DFT-r2SCAN predicts that AgHf4S8 (F-43m) has a bare conduction-electron plasma energy E_p of 2.26 eV, a lowest plasmon energy of 0.86 eV, a width of the transparent region above the plasmon frequency of 0.40 eV, a solar absorptance of an opaque sample of 74 %, a T_vis of a 10 nm film of 72 % and an average interband contribution to Im(ε) in the 800–2500 nm range of 1.3.
DFT-r2SCAN predicts that CuIr5S8 (F-43m) has a bare conduction-electron plasma energy E_p of 1.23 eV, a lowest plasmon energy of 22.40 eV, a solar absorptance of an opaque sample of 59 %, a T_vis of a 10 nm film of 43 % and an average interband contribution to Im(ε) in the 800–2500 nm range of 22.
DFT-r2SCAN gives Ta5Ga13 (Cmmm) a bare conduction-electron plasma energy E_p of 3.07 eV, a smallest principal Drude plasma energy ħω_p of 2.20 eV, a lowest plasmon energy of 16.32 eV, a solar absorptance of an opaque sample of 50 %, a T_vis of a 10 nm film of 19 % and a hyperbolic spectral bandwidth Δ(ħω) of 0.00 eV.
DFT-r2SCAN predicts that RbAu2Pb2 (C2/m) has a bare conduction-electron plasma energy E_p of 3.67 eV, a smallest principal Drude plasma energy ħω_p of 2.03 eV, a lowest plasmon energy of 9.31 eV, a solar absorptance of an opaque sample of 50 %, a T_vis of a 10 nm film of 29 % and a hyperbolic spectral bandwidth Δ(ħω) of 0.00 eV.
DFT-r2SCAN predicts that GdRuGa3 (Pm-3m) has a bare conduction-electron plasma energy E_p of 3.29 eV, a lowest plasmon energy of 15.40 eV, a solar absorptance of an opaque sample of 46 %, a T_vis of a 10 nm film of 20 % and an average interband contribution to Im(ε) in the 800–2500 nm range of 26.
DFT-r2SCAN gives Y2AgAu4Ga3 (P-4m2) a bare conduction-electron plasma energy E_p of 5.46 eV, a smallest principal Drude plasma energy ħω_p of 4.49 eV, a lowest plasmon energy of 11.34 eV, a plasmonic quality factor −ε_1/ε_2 at 633 nm of 1.1, a solar absorptance of an opaque sample of 32 % and a T_vis of a 10 nm film of 45 %.
DFT-r2SCAN gives Ta3Nb4Au2 (C2/m) a bare conduction-electron plasma energy E_p of 3.75 eV, a smallest principal Drude plasma energy ħω_p of 3.32 eV, a lowest plasmon energy of 15.36 eV, a plasmonic quality factor −ε_1/ε_2 at 633 nm of 0.24, a solar absorptance of an opaque sample of 35 % and a T_vis of a 10 nm film of 19 %.
DFT-r2SCAN gives Ca3PdN (Pm-3m) a bare conduction-electron plasma energy E_p of 3.72 eV, a lowest plasmon energy of 1.28 eV, a width of the transparent region above the plasmon frequency of 0.00 eV, a solar absorptance of an opaque sample of 58 %, a T_vis of a 10 nm film of 38 % and an average interband contribution to Im(ε) in the 800–2500 nm range of 2.6.
DFT-r2SCAN gives Ca3Pd3Sn (Cmcm) a bare conduction-electron plasma energy E_p of 3.36 eV, a smallest principal Drude plasma energy ħω_p of 2.36 eV, a lowest plasmon energy of 10.92 eV, a plasmonic quality factor −ε_1/ε_2 at 633 nm of 0.65, a solar absorptance of an opaque sample of 38 % and a T_vis of a 10 nm film of 43 %.
DFT-r2SCAN gives Sc2MgRh3 (P-3m1) a bare conduction-electron plasma energy E_p of 4.68 eV, a smallest principal Drude plasma energy ħω_p of 4.41 eV, a lowest plasmon energy of 10.39 eV, a plasmonic quality factor −ε_1/ε_2 at 633 nm of 0.45, a solar absorptance of an opaque sample of 39 % and a T_vis of a 10 nm film of 37 %.
r2SCAN+rVV10 predicts that Ba6GaBr5 (C2/m) has a bare conduction-electron plasma energy E_p of 2.66 eV, a smallest principal Drude plasma energy ħω_p of 2.57 eV, a lowest plasmon energy of 10.58 eV, a plasmonic quality factor −ε_1/ε_2 at 633 nm of 0.07, a solar absorptance of an opaque sample of 63 % and a T_vis of a 10 nm film of 69 %.
DFT-r2SCAN predicts that CaRh4Si2 (P42/mnm) has a bare conduction-electron plasma energy E_p of 3.58 eV, a smallest principal Drude plasma energy ħω_p of 2.64 eV, a lowest plasmon energy of 16.35 eV, a solar absorptance of an opaque sample of 39 %, a T_vis of a 10 nm film of 17 % and a hyperbolic spectral bandwidth Δ(ħω) of 0.00 eV.
DFT-r2SCAN predicts that LaYNi4 (F-43m) has a bare conduction-electron plasma energy E_p of 2.90 eV, a lowest plasmon energy of 12.89 eV, a solar absorptance of an opaque sample of 38 %, a T_vis of a 10 nm film of 17 % and an average interband contribution to Im(ε) in the 800–2500 nm range of 55.
DFT-r2SCAN predicts that ScZrN2 (P4/mmm) has a bare conduction-electron plasma energy E_p of 6.65 eV, a smallest principal Drude plasma energy ħω_p of 6.52 eV, a lowest plasmon energy of 2.40 eV, a width of the transparent region above the plasmon frequency of 0.38 eV, a plasmonic quality factor −ε_1/ε_2 at 633 nm of 5.2 and a solar absorptance of an opaque sample of 28 %.
DFT-r2SCAN predicts that Y3Pd7Ga4 (C2/m) has a bare conduction-electron plasma energy E_p of 3.24 eV, a smallest principal Drude plasma energy ħω_p of 2.70 eV, a lowest plasmon energy of 12.75 eV, a plasmonic quality factor −ε_1/ε_2 at 633 nm of 0.23, a solar absorptance of an opaque sample of 40 % and a T_vis of a 10 nm film of 27 %.
DFT-r2SCAN gives ThCoSiC (P4/nmm) a bare conduction-electron plasma energy E_p of 3.97 eV, a smallest principal Drude plasma energy ħω_p of 3.26 eV, a lowest plasmon energy of 17.25 eV, a solar absorptance of an opaque sample of 55 %, a T_vis of a 10 nm film of 37 % and a hyperbolic spectral bandwidth Δ(ħω) of 0.00 eV.
DFT-r2SCAN predicts that YScRh (Pnma) has a bare conduction-electron plasma energy E_p of 2.11 eV, a smallest principal Drude plasma energy ħω_p of 1.76 eV, a lowest plasmon energy of 12.55 eV, a solar absorptance of an opaque sample of 47 %, a T_vis of a 10 nm film of 29 % and a hyperbolic spectral bandwidth Δ(ħω) of 0.00 eV.
DFT-r2SCAN gives W4Mo3 (I4/mmm) a bare conduction-electron plasma energy E_p of 7.39 eV, a lowest plasmon energy of 10.65 eV, a solar absorptance of an opaque sample of 36 %, a T_vis of a 10 nm film of 16 %, a hyperbolic spectral bandwidth Δ(ħω) of 0.00 eV and an average interband contribution to Im(ε) in the 800–2500 nm range of 21.
DFT-r2SCAN predicts that YCu4As2 (P42/mnm) has a bare conduction-electron plasma energy E_p of 4.14 eV, a smallest principal Drude plasma energy ħω_p of 3.94 eV, a lowest plasmon energy of 16.42 eV, a solar absorptance of an opaque sample of 50 %, a T_vis of a 10 nm film of 22 % and a hyperbolic spectral bandwidth Δ(ħω) of 0.00 eV.
r2SCAN+rVV10 predicts that C18H12AuS12 (P-1) has a bare conduction-electron plasma energy E_p of 0.99 eV, a smallest principal Drude plasma energy ħω_p of 0.54 eV, a lowest plasmon energy of 0.72 eV, a width of the transparent region above the plasmon frequency of 0.16 eV, a solar absorptance of an opaque sample of 83 % and a T_vis of a 10 nm film of 89 %.
DFT-r2SCAN gives BiNiSe (P213) a bare conduction-electron plasma energy E_p of 2.74 eV, a lowest plasmon energy of 5.77 eV, a solar absorptance of an opaque sample of 45 %, a T_vis of a 10 nm film of 20 % and an average interband contribution to Im(ε) in the 800–2500 nm range of 31.
DFT-r2SCAN gives LaMgAuSn (F-43m) a bare conduction-electron plasma energy E_p of 2.53 eV, a lowest plasmon energy of 12.17 eV, a plasmonic quality factor −ε_1/ε_2 at 633 nm of 0.30, a solar absorptance of an opaque sample of 35 %, a T_vis of a 10 nm film of 25 % and an average interband contribution to Im(ε) in the 800–2500 nm range of 46.
DFT-r2SCAN gives CaMoB4 (P6/mmm) a bare conduction-electron plasma energy E_p of 4.64 eV, a smallest principal Drude plasma energy ħω_p of 2.59 eV, a lowest plasmon energy of 6.00 eV, a solar absorptance of an opaque sample of 45 %, a T_vis of a 10 nm film of 34 % and a hyperbolic spectral bandwidth Δ(ħω) of 0.00 eV.
DFT-r2SCAN predicts that Mn6Ni16P7 (Fm-3m) has a bare conduction-electron plasma energy E_p of 1.36 eV, a lowest plasmon energy of 20.98 eV, a solar absorptance of an opaque sample of 43 %, a T_vis of a 10 nm film of 23 % and an average interband contribution to Im(ε) in the 800–2500 nm range of 48.